{"compound": "Al(Me-amd)(C2H5)(ads) → Al(C2H5)(ads) + Me-amd(ads) on Al-terminated Ni2Al3(10-11)", "system": "Me-amd: N,N'-dimethylacetamidinate", "method": "harmonic transition-state theory on RPBE//rev-vdW-DF2", "remark": "DFT didn't follow the whole path", "log10 of the forward rate coefficient in s⁻¹ at 200 °C": 4.5, "log10 of the forward rate coefficient in s⁻¹ at 300 °C": 6.1, "log10 of the forward rate coefficient in s⁻¹ at 400 °C": 7.2, "log10 of the backward rate constant in site⁻¹ s⁻¹ at 300 °C and unit coverages": 0.2}
{"compound": "gas-phase abstraction reaction of SiCl(CH3)3 with CH3 to give Si(CH3)3 and CH3Cl", "method": "ωB97M-V//ωB97X-D3(BJ)", "heat of reaction ΔH at 298 K [kJ mol⁻¹]": 148.6, "ΔG of reaction at 100 °C and 1 bar [kJ mol⁻¹]": 143.6, "ΔG of reaction at 200 °C and 1 bar [kJ mol⁻¹]": 142.9, "ΔG of reaction at 300 °C and 1 bar [kJ mol⁻¹]": 142.4, "ΔG of reaction at 400 °C and 1 bar [kJ mol⁻¹]": 142.1}